DFT results

Within transition-state theory on optB88-vdW//r2SCAN+rVV10 (no better than guessing on published processes), the initial uptake of bis(ethylcyclopentadienyl)ruthenium after the inhibitor (dimethylamino)dimethyl(3,3,3-trifluoropropyl)silane (100 Pa; a full layer wherever it stays) on clean Cu(111) vs. methylated amorphous SiO2 as a proxy for SiOCH, with Si-CH3 and OH densities of 2.8 and 1.4 nm⁻² (precursor partial pressure 10 Pa) (remark: r2SCAN+rVV10 missed its lab check on sticking probabilities; first steps on ideal surfaces, not a film's selectivity; one patch of a glass that a learned potential made; the limits are for a further step that takes 1 s or no time; the slab may have a lower form; this approach missed its lab check on selectivity; uptake on Cu(111) may be too high; uptake on SiOCH may be too high) is found to have a lower limit of log10 of the uptake rate on Cu(111) over that on SiOCH (150 °C) of 19.9, a lower limit of log10 of the uptake rate on Cu(111) over that on SiOCH (250 °C) of 15.2, a lower limit of log10 of the uptake rate on Cu(111) over that on SiOCH (350 °C) of 12.3, a upper limit of log10 of the uptake rate on Cu(111) over that on SiOCH (150 °C) of 24.9, a upper limit of log10 of the uptake rate on Cu(111) over that on SiOCH (250 °C) of 18.6 and a upper limit of log10 of the uptake rate on Cu(111) over that on SiOCH (350 °C) of 15.2.